DFT results

When La,W-codoped polar orthorhombic Hf0.5Zr0.5O2 (Pca2₁) with 6.25% La and 3.12% W on the cation sites (0 GPa, Zr15Hf14La2WO64 quasirandom supercell, single configuration, single domain, 1-axis on the long axis, 3-axis on the polarization vector as defined from cubic fluorite) is calculated with DFT-r2SCAN (remark: not checked against measurements), the stiffness tensor element c11 is 274 GPa, the stiffness tensor element c22 is 367 GPa, the stiffness tensor element c33 is 362 GPa, the stiffness tensor element c23 is 120 GPa, the stiffness tensor element c13 is 81 GPa and the stiffness tensor element c12 is 106 GPa.

When Al–Sc co-doped polar o-phase HfO2 (Pca2_1) with Al on 3.12% and Sc on 3.12% of cation sites, compensated by vacancies on 1.56% of O sites (0 GPa, Hf30AlScO63 quasirandom supercell, single configuration, single domain, 1-axis on the long axis, 3-axis on the polarization vector as defined from cubic fluorite) is calculated with DFT-HSE06 (remark: not checked against measurements), the stiffness tensor element c11 is 348 GPa, the stiffness tensor element c22 is 400 GPa, the stiffness tensor element c33 is 385 GPa, the stiffness tensor element c23 is 125 GPa, the stiffness tensor element c13 is 95 GPa and the stiffness tensor element c12 is 133 GPa.